First-principles data

the reaction CHC(O)O* → CC(O)O* + H* on Mo(110)
functional: harmonic transition-state theory on optB88-vdW//rev-vdW-DF2
remark: the same calculation in rev-vdW-DF2 missed its lab check on barriers
log10 of the forward rate constant in s⁻¹ (200 °C): 4.7
log10 of the forward rate constant in s⁻¹ (300 °C): 6.1
log10 of the forward rate constant in s⁻¹ (400 °C): 7.0
log10 of the backward rate constant in s⁻¹ (300 °C, per site at unit coverages): 4.2

*CH3OH + *F → *CH3O + *HF on Rh(111)
functional: harmonic transition-state theory on RPBE//rev-vdW-DF2
remark: a lower minimum lies just before the saddle
log10 of the forward rate constant in s⁻¹ (200 °C, per site at unit coverages): 12.9
log10 of the forward rate constant in s⁻¹ (300 °C, per site at unit coverages): 12.9
log10 of the forward rate constant in s⁻¹ (400 °C, per site at unit coverages): 13.0

the reaction cyclo[CH(CH2CH3)CH2CH2CH2CH2]* → cyclo[C(CH2CH3)CH2CH2CH2CH2]* + H* on Ru(10-15)
functional: harmonic transition-state theory on RPBE//rev-vdW-DF2
remark: the reactant is unbound in this method, so this means little
log10 of the forward rate constant in s⁻¹ (200 °C): 7.2
log10 of the forward rate constant in s⁻¹ (300 °C): 8.1
log10 of the forward rate constant in s⁻¹ (400 °C): 8.8

HI_ads + O_ads → OH_ads + I_ads on silicon-terminated PtSi(011) (indexed with b < a < c)
functional: harmonic transition-state theory on RPBE//rev-vdW-DF2
remark: the surface itself rearranges
log10 of the forward rate constant in s⁻¹ (200 °C, per site at unit coverages): 10.9
log10 of the forward rate constant in s⁻¹ (300 °C, per site at unit coverages): 11.0
log10 of the forward rate constant in s⁻¹ (400 °C, per site at unit coverages): 11.0
log10 of the backward rate constant in s⁻¹ (300 °C, per site at unit coverages): -9.5

reaction Ti(CH3)(Cp)* → Ti(CH3)* + (Cp)* on Si-terminated C54-TiSi2(111)
functional: harmonic transition-state theory on r²SCAN+rVV10//rev-vdW-DF2
remark: the same calculation in rev-vdW-DF2 missed its lab check on barriers
log10 of the forward rate constant in s⁻¹ (200 °C): -1.5
log10 of the forward rate constant in s⁻¹ (300 °C): 1.3
log10 of the forward rate constant in s⁻¹ (400 °C): 3.3

Ir(CH2CHCH2)2(CH2CHCH)* dissociation into Ir(CH2CHCH2)2* and CH2CHCH* on Ir(111)
functional: harmonic transition-state theory on optB88-vdW//rev-vdW-DF2
remark: the same calculation in rev-vdW-DF2 missed its lab check on barriers
log10 of the forward rate constant in s⁻¹ (200 °C): 10.6
log10 of the forward rate constant in s⁻¹ (300 °C): 11.2
log10 of the forward rate constant in s⁻¹ (400 °C): 11.7
log10 of the backward rate constant in s⁻¹ (300 °C, per site at unit coverages): 5.9

reaction AlH(Cp)* → AlH* + (Cp)* on Al-terminated RuAl(100)
functional: harmonic transition-state theory on rev-vdW-DF2
remark: this method missed its lab check on barriers; DFT didn't follow the whole path
log10 of the forward rate constant in s⁻¹ (200 °C): 9.3
log10 of the forward rate constant in s⁻¹ (300 °C): 9.9
log10 of the forward rate constant in s⁻¹ (400 °C): 10.3
log10 of the backward rate constant in s⁻¹ (300 °C, per site at unit coverages): 8.0

SiI3N(CH3)2* → N(CH3)2* + SiI3* on Si-terminated tetragonal MoSi2(112)
functional: harmonic transition-state theory on optB88-vdW//rev-vdW-DF2
remark: the same calculation in rev-vdW-DF2 missed its lab check on barriers; only an estimate, as no saddle converged; further bonds break past the saddle
log10 of the forward rate constant in s⁻¹ (200 °C): 8.2
log10 of the forward rate constant in s⁻¹ (300 °C): 9.2
log10 of the forward rate constant in s⁻¹ (400 °C): 9.9
log10 of the backward rate constant in s⁻¹ (300 °C, per site at unit coverages): -2.6
log10 of the reaction probability per collision from the gas (300 °C): -0.1

CCHC(CHC)CHC* dissociation into CCHCCHC* and CHC* on Co(0001)
functional: harmonic transition-state theory on r²SCAN+rVV10//rev-vdW-DF2
remark: the same calculation in rev-vdW-DF2 missed its lab check on barriers; its magnetic state may differ from rev-vdW-DF2's
log10 of the forward rate constant in s⁻¹ (200 °C): 1.3
log10 of the forward rate constant in s⁻¹ (300 °C): 3.4
log10 of the forward rate constant in s⁻¹ (400 °C): 4.9
log10 of the backward rate constant in s⁻¹ (300 °C, per site at unit coverages): 3.9

formation of cyclo[CH(Si)CHCHCHCH]* and I* from cyclo[CH(SiI)CHCHCHCH]* on the Si termination of IrSi(011) (lattice constants b < a < c)
functional: harmonic transition-state theory on rev-vdW-DF2
remark: this method missed its lab check on barriers
log10 of the forward rate constant in s⁻¹ (200 °C): 6.5
log10 of the forward rate constant in s⁻¹ (300 °C): 7.7
log10 of the forward rate constant in s⁻¹ (400 °C): 8.5
log10 of the backward rate constant in s⁻¹ (300 °C, per site at unit coverages): 8.9

COH(a) → OH(a) + C(a), CoAl(110), Al/Co termination
functional: harmonic transition-state theory on RPBE//rev-vdW-DF2
log10 of the forward rate constant in s⁻¹ (200 °C): 1.9
log10 of the forward rate constant in s⁻¹ (300 °C): 3.8
log10 of the forward rate constant in s⁻¹ (400 °C): 5.1
log10 of the backward rate constant in s⁻¹ (300 °C, per site at unit coverages): 5.0

CH2(ads) → CH(ads) + H(ads) on NiAl(110) with mixed Al/Ni termination
functional: harmonic transition-state theory on RPBE//rev-vdW-DF2
log10 of the forward rate constant in s⁻¹ (200 °C): 10.5
log10 of the forward rate constant in s⁻¹ (300 °C): 11.0
log10 of the forward rate constant in s⁻¹ (400 °C): 11.3
log10 of the backward rate constant in s⁻¹ (300 °C, per site at unit coverages): 7.8

reaction Al(CH3CH(CH2)CH3)3* → Al(CH3CH(CH2)CH3)2* + CH3CH(CH2)CH3* on Al-terminated θ-CuAl2(001) precovered with 1.1 acac per nm², 1.83 nm² cell, acac: acetylacetonate
functional: harmonic transition-state theory on RPBE//rev-vdW-DF2
remark: the surface itself rearranges; the barrier may be too high, as the path starts above the reactants' lowest state; the layer rearranges into a higher form than its reference, and a lower one may exist; may be too fast, as any rise to the separated fragments isn't counted; the reactant is unbound in this method, so this means little
log10 of the forward rate constant in s⁻¹ (200 °C): 8.4
log10 of the forward rate constant in s⁻¹ (300 °C): 9.1
log10 of the forward rate constant in s⁻¹ (400 °C): 9.6

surface reaction SiF2* → SiF* + F* on the Si-terminated MnP-type RhSi(011) surface (axes b < a < c)
functional: harmonic transition-state theory on RPBE//rev-vdW-DF2
log10 of the forward rate constant in s⁻¹ (200 °C): 7.3
log10 of the forward rate constant in s⁻¹ (300 °C): 8.3
log10 of the forward rate constant in s⁻¹ (400 °C): 8.9
log10 of the backward rate constant in s⁻¹ (300 °C, per site at unit coverages): 7.4
log10 of the reaction probability per collision from the gas (300 °C): 0.0

reaction Al(CH3CH(CH2)CH3)(EtCp)* → Al(EtCp)* + CH3CH(CH2)CH3* on Al/Ir-terminated IrAl(110)
functional: harmonic transition-state theory on r²SCAN+rVV10//rev-vdW-DF2
remark: the same calculation in rev-vdW-DF2 missed its lab check on barriers; a much lower path may exist
log10 of the forward rate constant in s⁻¹ (200 °C): -4.8
log10 of the forward rate constant in s⁻¹ (300 °C): -1.5
log10 of the forward rate constant in s⁻¹ (400 °C): 0.8
log10 of the backward rate constant in s⁻¹ (300 °C, per site at unit coverages): 0.0

reaction Co(tmeda)Cl2* → CoCl2* + tmeda* on Si-terminated CoSi2(111), tmeda: tetramethylethylenediamine
functional: harmonic transition-state theory on RPBE//rev-vdW-DF2
remark: the barrier may be far too high, as the path may not begin at the reactant's lowest pose; only an estimate, as no saddle converged
log10 of the forward rate constant in s⁻¹ (200 °C): 3.0
log10 of the forward rate constant in s⁻¹ (300 °C): 4.4
log10 of the forward rate constant in s⁻¹ (400 °C): 5.4
log10 of the backward rate constant in s⁻¹ (300 °C, per site at unit coverages): 1.7
log10 of the reaction probability per collision from the gas (300 °C): -10.9

the reaction Ta((CH3)3CN)(N(CH3)2)3(NH2)* → Ta((CH3)3CN)(N(CH3)2)2(NH2)* + N(CH3)2* on N-terminated ε-TaN(10-11)
functional: harmonic transition-state theory on optB88-vdW//rev-vdW-DF2
remark: the same calculation in rev-vdW-DF2 missed its lab check on barriers
log10 of the forward rate constant in s⁻¹ (200 °C): 6.1
log10 of the forward rate constant in s⁻¹ (300 °C): 7.1
log10 of the forward rate constant in s⁻¹ (400 °C): 7.8
log10 of the backward rate constant in s⁻¹ (300 °C, per site at unit coverages): -5.3

dissociation of adsorbed CH3C(CH3)NH into CH3C(CH3)N* and H* on Si-terminated TaSi2(10-12)
functional: harmonic transition-state theory on rev-vdW-DF2
remark: this method missed its lab check on barriers; the surface itself rearranges
log10 of the forward rate constant in s⁻¹ (200 °C): 5.1
log10 of the forward rate constant in s⁻¹ (300 °C): 6.6
log10 of the forward rate constant in s⁻¹ (400 °C): 7.6
log10 of the backward rate constant in s⁻¹ (300 °C, per site at unit coverages): 1.4
log10 of the reaction probability per collision from the gas (300 °C): 0.0